Computed values

rutile GeO2 (P42/mnm) doped with Nb on 6.25% of the Ge sites (2.2×10²¹ cm⁻³), neutral dopants arranged periodically, fixed undoped r2SCAN cell, without spin-orbit interaction by TASK on r2SCAN geometries (remark: not checked against measurements) -> mean energy of the majority-spin Nb d level in the conduction band (above the valence band edge) 4.45 eV, bottom of the majority-spin Nb d level in the conduction band (above the valence band edge) 4.21 eV, top of the majority-spin Nb d level in the conduction band (above the valence band edge) 4.62 eV, filling of the majority-spin Nb d level in the conduction band 0.0 %, share on Nb of the majority-spin Nb d level in the conduction band 76 %
gaseous Si(NH2)(OMe), name: amido(methoxo)silicon by binary-encounter-Bethe (BEB) theory on G0W0 levels//ωB97X-D3(BJ) (remark: not checked against measurements) -> electron energy at the peak of the ionization cross section 74 eV
Ru(0001) covered by a quarter monolayer of hcp-hollow O in a (2×2) structure, band of the antisymmetric C-H stretch of CH3 bonded to C (mixed with the antisymmetric C-H stretch of CH2 bonded to C and Zn; the lower in wavenumber of 2 such; 3 modes per cell) at the reacting site after the step ZnEt2 → ZnEt* + Et*, lateral cell size 1.0 nm² by r2SCAN+rVV10 (remark: such values missed their lab check in r2SCAN+rVV10; the product may have lower forms) -> harmonic wavenumber (intensity-weighted mean) 3049 cm-1, anharmonic wavenumber (Morse estimate) 2918 cm-1, harmonic wavenumber with D in place of H 2257 cm-1
organosilicate glass (SiCOH) with CH3/Si = 1 (Si22C22O33H66 model), reaction Si-CH3 + H2S → Si-SH + CH4 of one molecule with one Si-CH3 bond, attack at the Si of one SiO2C2 unit, 1.85 Å bond picked for low saddle-point energy, leaving C attached to 3 H and 1 Si at 111°, 111° and 113° to this bond by r2SCAN+rVV10 (remark: the glass is a bond-switching model) -> zero-point correction to the energy of the molecule beside the bond before it reacts (relative to the free gas and the empty glass) 0.06 eV, zero-point correction to the transition-state energy (relative to the free gas and the empty glass) 0.02 eV, zero-point correction to the reaction energy (from the free gas and the empty glass, with the by-product removed to the gas) 0.07 eV
dissociation of adsorbed N2O to adsorbed NO and N on Mo(110) with 2.3 preadsorbed acetylacetonate ligands per nm², 1.75 nm² cell, acac: acetylacetonate by r2SCAN+rVV10//rev-vdW-DF2 (remark: the same calculation in rev-vdW-DF2 missed its lab check on clean surfaces' barriers; the layer rearranges into a higher form than its reference, and a lower one may exist; an adsorbed state may be short-lived; it may split as it lands; the layer has a lower arrangement that the search missed; the barrier may be too high, as the path starts above the reactants' lowest state) -> activation barrier from the adsorbed reactant 0.85 eV
InN (10-10) surface, otherwise clean, reaction OH* + H* → O* + H2(g) (elimination from an adsorbed fragment; the group's H leaves with the other site's H) at two bonded surface atoms (In-OH and N-H), 1.61 nm² slab cell by r2SCAN+rVV10 (remark: not checked against measurements; a spin crossing wasn't calculated; the surface rearranged as it relaxed) -> activation barrier (from the start of the path) 4.92 eV
the reaction Ir(CH2CHCH2)* → Ir(CH2CHCH)* + H* on Si-terminated IrSi(011) (axes b < a < c) precovered with 2.5 Cl per nm², 1.57 nm² cell by r2SCAN+rVV10//rev-vdW-DF2 (remark: this method puts whole depositions too far uphill) -> reaction energy (each species adsorbed separately) 0.40 eV
thermal ALD of CoSi2 on Co/Si-terminated CoSi2(110) from Co(acac)3, then SiH2I2, doses: 10 Pa for 2 s then 100 Pa for 10 s, with 5 s purges, acac: acetylacetonate by a mean-field microkinetic model on optB88-vdW//rev-vdW-DF2 (worse than guessing on published processes) (remark: this model missed its lab check; the model has no sink for the precursor's carbon, so any that stays limits growth; no growth of CoSi2, with solid C favoured; that may be false, as this functional puts deposition too far uphill) -> net Co growth per cycle (100 °C) 0.00 atoms/nm², net Si growth per cycle (100 °C) 0.00 atoms/nm², net Co growth per cycle (200 °C) 0.00 atoms/nm², net Si growth per cycle (200 °C) 0.00 atoms/nm², net Co growth per cycle (300 °C) 0.00 atoms/nm², net Si growth per cycle (300 °C) 0.00 atoms/nm²
A-La2O3, Mn_{La}, charge +2, spin 1, about C3v symmetry, nucleus: La with 7 O at 2.32 to 2.85 Å, 3.43 Å from the atom with the most spin, mean of 3 alike by HSE06 -> net spin on the atom (in its Voronoi cell) 0.003 electrons, net s spin on the atom (in its PAW sphere) 0.001 electrons, net p spin on the atom (in its PAW sphere) 0.002 electrons, net d spin on the atom (in its PAW sphere) 0.001 electrons
low-density a-InGaZnO4 model with ρ = 5.24 g·cm⁻³, O atom (bonded to 2 Ga and 1 Zn; 2.44 Å from the defect) at an O vacancy with one H 2.5 Å away (charge -1; as H on metal; the missing O was bonded to 2 In and 2 Zn; the metals nearest to the vacant site are In at 1.7 Å, Zn at 1.8 Å, In at 2.1 Å, Zn at 2.3 Å and Ga at 3.4 Å) by LAK on r2SCAN geometries (remark: such values missed their lab check; a learned potential made the glass; it may ionize in a larger cell; metals trap two of the electrons, and in HSE06 such forms are almost never as stable as charge +1) -> quadrupole coupling C_Q of ¹⁷O 5.73 MHz
solution-phase oxidation by HO2⁻ of the Si–Si linkage in Si(SiH3)F2–SiH3 (a cluster mimicking silicon, with water as solvent), stepwise oxidation mechanism, 6 additional explicit waters, etchant concentration 1 mol/L by ωB97M-V/C-PCM//B3LYP-D4 (remark: this method missed its lab check) -> Gibbs energy of the reactant complex relative to the separated reactants (25 °C) 10.3 kJ/mol, Gibbs energy of the first intermediate relative to the separated reactants (adduct, 25 °C) 0.1 kJ/mol, Gibbs energy of the second transition state relative to the separated reactants (H transfer, 25 °C) 10.2 kJ/mol, Gibbs energy of the second intermediate relative to the separated reactants (adduct, 25 °C) -46.0 kJ/mol, Gibbs energy of the third transition state relative to the separated reactants (Si-O forms, Si-Si breaks, O-O breaks and H transfer, 25 °C) -14.4 kJ/mol, Gibbs energy of the product complex relative to the separated reactants (25 °C) -600.2 kJ/mol
wurtzite GaN (space group P63mc), P on N's site next to interstitial Be, charge +1, spin 1/2, about Cs symmetry, nucleus: Be with 2 N at 1.73 Å, 1 P at 2.09 Å and 5 Ga at 2.23 to 2.42 Å, part of the defect and with the most spin by DD-PBE0 on HSE06 geometries (remark: this charge is never the stable one) -> isotropic ⁹Be hyperfine coupling a -71.5 MHz, axial ⁹Be hyperfine coupling b (A∥ = a + 2b) -4.40 MHz, quadrupole coupling eQVzz/h of ⁹Be 0.44 MHz, net spin on the atom (in its Voronoi cell) 0.335 electrons
alpha-Al2O3 (space group R-3c), interstitial Ta, charge +2, spin 1/2, about Ci symmetry, nucleus: Ta with 6 O at 2.08 to 2.11 Å and 2 Al at 2.33 Å, part of the defect and with the most spin by HSE06 (remark: this charge is never the stable one) -> net spin on the atom (in its Voronoi cell) 0.679 electrons, net s spin on the atom (in its PAW sphere) 0.071 electrons, net d spin on the atom (in its PAW sphere) 0.692 electrons, net f spin on the atom (in its PAW sphere) 0.001 electrons
non-crystalline In–Ga–Zn oxide with [In]:[Ga]:[Zn] = 1:3:2, O atom (bonded to 1 In and 2 Ga at 1.87 to 2.18 Å), pristine structure from quench run 8 by r2SCAN with semicore states (remark: such values missed their lab check; a learned potential made the glass) -> quadrupole coupling C_Q of ¹⁷O 4.13 MHz
Si(CH3)3 on η2-CuAl(001) with mixed Al/Cu termination (cell axes ordered b < c < a) by rev-vdW-DF2 (remark: this method missed its lab check) -> formation energy (against CH4(g), SiH4(g) and H2(g)) 0.15 eV
non-crystalline HfO2 carrying 6.7 fluorine atoms per nm² of surface, surface Hf atom (bonded to 5 O and F, and to C of the adsorbate; 3.3 Å below the adsorbate-free surface's top heavy atom) beside intact adsorbed AlEt3, surface coverage 0.84 nm⁻² by HSE06 ΔSCF on r2SCAN+rVV10 geometries (remark: its lab check passed, but had no case like this; one small patch, and a learned potential made the glass; the surface is metastable, as it has a lower form; less sure for a transition metal in a compound) -> core-level Hf 4f7/2 binding-energy shift (relative to the substrate's own line) 0.79 eV